Calculated properties

| formula | system | functional | remark | result |
|---|---|---|---|---|
| NiCl2 adsorbate on the NiAl(110) slab with mixed Al–Ni termination and a pre-existing Al adlayer of 12.8 atoms/nm² | 0.94 nm² of surface per periodic cell | RPBE//rev-vdW-DF2 | the same calculation in rev-vdW-DF2 missed its lab check on clean surfaces; it may split as it lands | adsorbate binding energy (negative = attractive) -3.81 eV; E_ads − E_ads(clean surface), positive if weaker -1.81 eV |
| GaEt3 on bare Pd(111) | molecular adsorption, coverage 0.95 nm⁻² | r²SCAN+rVV10 | this method missed its lab check; at best metastable, as a reacted form is lower in r2SCAN+rVV10 | electronic adsorption energy ΔE_ads, exothermic negative -1.69 eV |